We ran r²SCAN on the (11$\bar{2}$0) surface of CuSrGe (space group #194) (4.1 Å film) and found that its surface energy σ is 1.0 J m⁻².